Formula & Symmetry & System & Method & Result \\
\hline
In1 Na2 Sn1 & P6_3/mmc, hexagonal & - & GGA-PBE & density of states within about 0.2 eV of the Fermi level 0.510 states/eV per atom \\
Sb2 Se2 Te1 & - & nanosheet, biaxial in-plane strain ε = -1.5% & r²SCAN & mean distance to the nearest neighbour 2.865 Å; height between the outermost atoms 7.241 Å; shortest distance from Se to its first shell of neighbours 2.796 Å; longest distance from Se to its first shell of neighbours 2.796 Å \\